{"formula": "CuGa", "sg": "P6/mmm, No. 191", "case": "(0001) slab", "xc": "PET-MAD, on structures that it relaxed and DFT didn't", "remark": "on the Ga side of (0001), nearest to Ga", "dissociative adsorption barrier of gas-phase H2 (MLIP, on MLIP-relaxed structures) [eV]": 0.71, "transition-state energy for H2 dissociation (MLIP energies and geometries) [eV]": 0.71, "dissociative adsorption energy of H2 with fragments on neighboring sites, relaxed and evaluated with a machine-learned potential [eV]": 0.27}
{"formula": "Sr4PtAl6O12", "sg": "I-43m, No. 217", "xc": "r2SCAN", "atomic volume [Å3/atom]": 17}